formula  symmetry  case  functional  remark  result
Y2VIr3 intermetallic  R-3m  v_{V}^×, supercell size: 24 atoms  GGA-PBEsol  -  density of states within about 0.4 eV of the Fermi level 0.591 states/eV per atom
C15 NbCr2  -  Ir_{Nb}, 1 of 8 replaced  LDA  -  density of states within about 0.4 eV of the Fermi level 1.154 states/eV per atom
IrRh2CoO8 (iridium rhodium cobalt oxide)  Cmmm  N_{i}^×, supercell size: 24 atoms  LDA  -  density of states within about 0.4 eV of the Fermi level 0.518 states/eV per atom
PtAg5 intermetallic  P-62m  -  LDA  doubtful: it includes the strain energy of another functional's geometry  formation energy 0.05 eV per atom
AuSn3Sb  P21/c  (001) surface, 12.0 Å film  GGA-PBEsol  -  mean distance to the nearest neighbour 2.798 Å; distance between the film's outermost nuclei 11.50 Å; shortest distance between two atoms 2.689 Å
Co2Al3Si (cobalt aluminum silicide)  Fd-3m  C_{i}^×, 24-atom cell, μi = μi(pure element)  mBEEF  doubtful: it includes the strain energy of another functional's geometry  formation energy 2.35 eV
LaSc3O6 (lanthanum scandium oxide)  R3  -  r²SCAN  -  lattice constant a 5.540 Å; lattice constant c 14.33 Å
rhombohedral Ni3C  -  Ta_{Ni}, 1 of 24 replaced  r²SCAN  -  lattice constant a 4.591 Å; lattice constant c 12.91 Å; mean distance from the doped site to its 2 nearest neighbours 2.101 Å; change in volume per atom 2.566 %
NiSn6Bi  C2/m  (110) surface, 3.4 Å film  SG4  doubtful: it includes the strain energy of another functional's geometry  surface energy 0.65 J/m²
K2PbSeTe  P21/m  (010) slab, 11.3 Å thick film  HSEsol  -  theoretical band gap 1.90 eV
MgCu2SiS4  Pmn21  Ir_{Mg}, 1 of 4 replaced  LDA  -  net spin moment of the cell 1 μB; largest spin moment on one atom 0.514 μB
YSbS3  P21/m  (010) slab, 8.1 Å thick film  r²SCAN+SOC  doubtful: it includes the strain energy of another functional's geometry  surface energy 0.49 J/m²
Hg2ZnSTe2  I-4m2  -  GGA-PBEsol  -  shear modulus (Hill average) 16.76 GPa; Young's modulus (Hill average) 45.20 GPa; elastic constant C11 78.61 GPa; elastic constant C12 28.09 GPa; elastic constant C13 42.54 GPa; elastic constant C33 63.41 GPa
HgGa2Te2Se2  P1  -  PET-OMAD-S (machine-learned potential)  -  formation energy -0.37 eV per atom
Zr6Mn7 intermetallic  R-3m  (10-11) slab, 8.4 Å thick film  GGA-PBEsol  doubtful: the cells may be in different spin or electronic states, so their differences needn't come from the stated change  shortest distance between two atoms 2.117 Å
FeCo3PtNi3 intermetallic  R-3m  V_{Fe}^×, supercell size: 32 atoms  PBEsol+DMFT  -  largest lasting moment of a d shell in the paramagnet 2.615 μB; largest instantaneous moment of a d shell 2.816 μB
Ga4BAs4Sb  R3m  -  HISS  -  theoretical band gap 0.00 eV
Sn5Ge3O8  Pmm2  Pb_{Sn} (site 4 of 5), 1 of 10 replaced  r²SCAN+rVV10  -  substitution energy 0.26 eV
rutile VO2  P42/mnm  -  GAM  -  net magnetic moment 0.33 μB per atom
B2 ScCo  -  Hf_{Sc}, 1 of 16 replaced  PET-OMat-S+D3(BJ) (machine-learned potential)  -  substitution energy -0.27 eV
ZrMoS2Te2  Cm  sheet, 1 layer  HISS  doubtful  theoretical band gap 0.26 eV
Co2Pd3Ni4 intermetallic  C2/m  (001) slab, 11.0 Å thick film  GGA-PBEsol  -  work function 4.99 eV
PuOF  P4/nmm  -  PBEsol+SOC  doubtful  density of states within about 0.2 eV of the Fermi level 1.548 states/eV per atom
ScNb2B4 (scandium niobium boride)  Immm  (100) slab, 7.8 Å thick film  HISS  doubtful: it includes the strain energy of another functional's geometry  surface energy 3.79 J/m²
SrCaGeO4  Cmcm  -  MACE-MPA-0 (machine-learned potential)  -  transverse speed of sound in a polycrystal 3.920 km/s; elastic Debye temperature 554.3 K
PtAg3 intermetallic  P-6m2  -  PET-MAD-S 1.6 (machine-learned potential)  -  elastic constant C44 18.96 GPa; Poisson's ratio (Hill average) 0.359
VPd11 intermetallic  Cmmm  (010) slab, 11.6 Å thick film  r²SCAN+SOC  -  work function 4.89 eV
KAt  Fm-3m  (110) slab, 12.7 Å thick film  TM  -  electron affinity 2.12 eV
Ga3Al3B2P8  R3m  Si_{Ga} (site 2 of 3), 16.7% Si-doped  r²SCAN+D3(BJ)  doubtful: the cell isn't fully relaxed  theoretical gap between filled and empty levels 0.000 eV
SiSSe  P21/c  2D sheet, 2 monolayers  mTASK  -  ionization potential 6.63 eV
Hf3Ni4As4 (hafnium nickel arsenide)  P1  Si_{As} (site 1 of 4), 1 of 12 replaced  HISS  -  density of states within about 0.4 eV of the Fermi level 0.156 states/eV per atom
Sr2PdAg  P21/m  neutral O interstitial, 32-atom cell  BEEF-vdW  -  density of states within about 0.4 eV of the Fermi level 0.436 states/eV per atom